Simulation summary

Within DFT-HSE06, LiZn2ScSe4 [I-42m] is found to have a computed band-gap energy of 3.16 eV. krypton dichloride [P42/mnm] was studied in r2SCAN+rVV10 (remark: doubtful), where its computed band-gap energy equals 3.20 eV.